Computed values

RPBE predicts that Ru on Cu's site in CuAl2 (I4/mcm) (remark: not checked against measurements) has a formation energy relative to the most stable Ru site in the extreme Cu-rich limit, where a native defect has zero formation energy of 0.00 eV, a formation energy relative to the most stable Ru site in the extreme Al-rich limit, where a native defect has zero formation energy of 0.00 eV and a ΔE_f relative to the most stable Ru site (midpoint chemical potentials) of 0.00 eV.

DFT (r2SCAN) gives a ruthenium substitutional on aluminum in tetragonal Al₃Ti (titanium trialuminide) (I4/mmm) (Al sublattice 4d, Strukturbericht D0_22) (remark: not checked against measurements) a formation energy relative to the most stable Ru site in the extreme Al-rich limit, where a native defect has zero formation energy of 2.60 eV, a formation energy relative to the most stable Ru site in the extreme Ti-rich limit, where a native defect has zero formation energy of 0.00 eV and a ΔE_f relative to the most stable Ru site (midpoint chemical potentials) of 1.28 eV.